First-principles data

Within r2SCAN meta-GGA, Ba3O8SrZn4 (space group #6) is found to have a mean atomic volume of 15.1 A^3/atom.

Within DFT-LDA, BiSbSe3 (space group P2/m) (remark: doubtful: it includes the strain energy of another functional's geometry) is found to have an alloy formation enthalpy from the R-3m parent compounds Bi2Se3 and Sb2Se3 of 1.774 meV/atom.

Within r2SCAN meta-GGA, LiNa2O3 (space group #8) (remark: doubtful: the cell and its end members may not have kept one structure) is found to have an alloy formation enthalpy from the C2/m parent compounds LiO and NaO of 35.10 meV/atom.

Within PBEsol+D3, NaLi2BiBr6 (space group R-3) (+0.75% biaxial strain in the (0001) plane) is found to have a theoretical smallest valence-to-conduction band gap at the same k-point of 3.515 eV.